crystal & system & theory & remark & log10 of the site-normalized net reaction rate in s⁻¹ at 150 °C, with competing channels neglected & log10 of the site-normalized net reaction rate in s⁻¹ at 250 °C, with competing channels neglected & log10 of the site-normalized net reaction rate in s⁻¹ at 350 °C, with competing channels neglected \\
\hline
clean copper (111) surface & reaction [C2H3O2]* + Ru(chd)(CO)3 → [C2H3O2]Ru(chd)(CO)2* + CO (Ru(chd)(CO)3 = tricarbonyl(1,3-cyclohexadiene)ruthenium) at a full inhibitor layer of acetic acid (bound by AcOH → C2H3O2* + ½ H2; 6.7 per nm²), 1.48 nm² cell, gas at 10 Pa & transition-state theory on r²SCAN+rVV10 & not checked against measurements; an unconfirmed saddle; with estimated vibrations & -21.7 & -17.6 & -14.8 \\